Simulation summary

HSEsol+SOC gives the (100) surface of Cs2GeF2Cl4 (I4/mmm) (7.0 Å film) an ionization potential of 7.7 eV.

LDA predicts that the NaIrS<sub>2</sub>(11-20) surface (P-3m1) (7.3 Å thick) has an ionization potential of 4.8 eV.

HSE06 predicts that the (100) surface plane of gadolinium(III) telluride (Gd<sub>2</sub>Te<sub>3</sub>) (Pnma) (17.9 Å thick) has an ionization potential of 5.2 eV.

HISS+SOC gives a nanosheet of AlSiTe (R-3m) (1 monolayer) an ionization potential of 5.6 eV.

HISS predicts that the In<sub>2</sub>MnZr<sub>2</sub>S<sub>6</sub>(010) surface (C2/m) (5.4 Å thick) (remark: not the ground state; doubtful) has an ionization potential of 5.5 eV.

r²SCAN gives a slab cut parallel to the (10-10) plane of YbAuSb (t ≈ 8 Å, outermost Au atoms replaced with Cu) (remark: 4f levels left out) an ionization potential of 4.4 eV.

rVV10 gives a nanosheet of Ge<sub>2</sub>ZrF<sub>8</sub> (C2/m) (2-layer-thick film) an ionization potential of 7.3 eV.

PBEsol+D3(BJ) gives the (10-10) surface plane of calcium nitride (Ca<sub>3</sub>N<sub>2</sub>) (R-3c) (7.1 Å thick) an ionization potential of 2.2 eV.